First-principles data

At the HSE06 level, a neutral Ba monovacancy (V_{Ba}) (9-fold site) in AlBa2Te4 in P21/m (28-atom cell, from the pure elements) (remark: doubtful: it includes the strain energy of another functional's geometry) shows a formation energy of 5.46 eV.
According to SevenNet-l3i5 (machine-learned potential), a neutral Pd monovacancy (V_{Pd}) (site 2 of 4) in Bi2Pd5 in P-1 (28-atom cell, Bi-rich) has a formation energy of 0.05 eV.
According to PBEsol, a neutral Tl-on-Zr antisite in Tl2PbZrS4 in C2/c (32-atom cell, from the pure elements) has a formation energy of 5.21 eV.
At the SOGGA level, a neutral Zn interstitial in Sr2ZnGa4Ge3 in P-4m2 (40-atom cell, from the pure elements) (remark: doubtful: it includes the strain energy of another functional's geometry) shows a formation energy of 1.62 eV.
At the HSE06 level, a neutral H interstitial in Ta5Ru6Cu in Immm (24-atom cell, from the pure elements) (remark: doubtful: it includes the strain energy of another functional's geometry) shows a formation energy of 0.52 eV.
According to r²SCAN, a neutral Ti vacancy (8-fold site) in Ti2Ge in P4/nmm (24-atom cell, Ti-rich) has a formation energy of 1.51 eV.
At the PBEsol level, a neutral Co-on-Nb antisite (Co_{Nb}) in Co4MoNb in R-3m (36-atom cell, from the pure elements) shows a formation energy of 1.13 eV.
At the r²SCAN+SOC level, a neutral S vacancy in Zn4STe3 in R3m (32-atom cell, from the pure elements) (remark: doubtful: it includes the strain energy of another functional's geometry) shows a formation energy of 3.35 eV.
According to PBEsol, a neutral Ti monovacancy (V_{Ti}) in Al2Pd9Ti in P4/mmm (48-atom cell, from the pure elements) (remark: doubtful) has a formation energy of 4.42 eV.
At the BEEF-vdW level, the neutral B self-interstitial (B_{i}) in UBC in Cmcm (24-atom cell, from the pure elements) (remark: doubtful: it includes the strain energy of another functional's geometry) shows a formation energy of 1.49 eV.
According to MACE-MPA-0 (machine-learned potential), a neutral O vacancy in Ba4PtO6 in R-3c (44-atom cell, from the pure elements) has a formation energy of 3.03 eV.
According to SevenNet-l3i5 (machine-learned potential), a neutral Al monovacancy (V_{Al}) (site 1 of 2) in Al2GaIn4As7 in P1 (28-atom cell, from the pure elements) has a formation energy of 2.23 eV.
At the r²SCAN level, a neutral Ni monovacancy (V_{Ni}) (13-fold site) in Ni5As2 in C2/c (28-atom cell, Ni-rich) shows a formation energy of 0.25 eV.
At the HSE06 level, a neutral Al monovacancy (V_{Al}) (site 3 of 4) in Al2In2N3As in Pm (32-atom cell, from the pure elements) (remark: doubtful: it includes the strain energy of another functional's geometry) shows a formation energy of 5.88 eV.
At the PET-OMat-S (machine-learned potential) level, a neutral Sr monovacancy (V_{Sr}) in RhFeSrAs2 in I-4m2 (25-atom cell, from the pure elements) shows a formation energy of 2.29 eV.
At the r²SCAN+D3(BJ) level, a neutral Ga vacancy (site 2 of 3) in InGa5P4As2 in C222 (24-atom cell, from the pure elements) shows a formation energy of 4.17 eV.
At the r²SCAN level, a neutral O monovacancy (V_{O}) (5-fold site) in Ni3O4 in Cmmm (28-atom cell, O-rich) (remark: doubtful: the cells may be in different spin or electronic states, so their differences needn't come from the stated change) shows a formation energy of -3.28 eV.
According to r²SCAN, a neutral Be monovacancy (V_{Be}) in BeSr3N2O in P4/mmm (28-atom cell, from the pure elements) has a formation energy of 5.03 eV.
According to PET-OMat-S (machine-learned potential), the neutral Ca self-interstitial (Ca_{i}) in RhPdCaGe2 in I-4m2 (25-atom cell, from the pure elements) has a formation energy of 3.55 eV.
At the PET-OMat-S (machine-learned potential) level, a neutral Mo-on-W antisite (Mo_{W}) in Mo2WS5Te in P3m1 (63-atom cell, from the pure elements) (remark: doubtful: it includes the strain energy of another functional's geometry) shows a formation energy of -0.21 eV.
According to PBEsol, a neutral Ru-on-Ir antisite in MgRuIrGe in F-43m (32-atom cell, from the pure elements) has a formation energy of 0.61 eV.
According to SCAN+rVV10, a neutral Ga monovacancy (V_{Ga}) (site 3 of 3) in Ga5InP6 in P2 (24-atom cell, from the pure elements) (remark: doubtful: it includes the strain energy of another functional's geometry) has a formation energy of 4.45 eV.
According to PBEsol, a neutral Au monovacancy (V_{Au}) in AuPt3 in R-3m (36-atom cell, Pt-rich) (remark: doubtful: it relaxed to a cell whose proportions differ from the given one's by over 8%) has a formation energy of 0.75 eV.
According to PBEsol, a neutral Sn-on-Ru antisite (Sn_{Ru}) (next to 6 Sn and 3 U) in SnRuU in P31m (27-atom cell, from the pure elements) has a formation energy of 2.43 eV.
According to GAM, a neutral Ca interstitial in Sr2Ca2Zn3 in R-3m (28-atom cell, from the pure elements) (remark: doubtful: it includes the strain energy of another functional's geometry) has a formation energy of 0.36 eV.
At the PBEsol level, the neutral Mg self-interstitial (Mg_{i}) in Zn4Mg6Sr in P-6m2 (33-atom cell, from the pure elements) shows a formation energy of 1.61 eV.
According to SevenNet-l3i5 (machine-learned potential), a neutral Sc-on-In antisite (Sc_{In}) in Al6InScN8 in P3m1 (64-atom cell, from the pure elements) has a formation energy of -4.01 eV.
At the LDA level, a neutral Te monovacancy (V_{Te}) (next to 2 Cd and 2 Mg) in HgCd2MgTe4 in Amm2 (32-atom cell, from the pure elements) (remark: doubtful: it includes the strain energy of another functional's geometry) shows a formation energy of 3.05 eV.
At the optB88-vdW level, a neutral Ag vacancy in BaAgBiS3 in P21/m (24-atom cell, from the pure elements) (remark: doubtful: it includes the strain energy of another functional's geometry) shows a formation energy of 0.70 eV.
According to HSE06, the neutral C self-interstitial (C_{i}) in Ta2Hf2C3N in Pmmm (32-atom cell, from the pure elements) (remark: doubtful: it includes the strain energy of another functional's geometry) has a formation energy of 3.86 eV.
At the r²SCAN level, a neutral Zn vacancy in Cd2HgZnS4 in P-4m2 (32-atom cell, from the pure elements) shows a formation energy of 4.44 eV.
According to PET-MAD-S 1.6 (machine-learned potential), the neutral Te self-interstitial (Te_{i}) in Sc2Te3 in C2/m (30-atom cell, Te-rich) has a formation energy of 1.93 eV.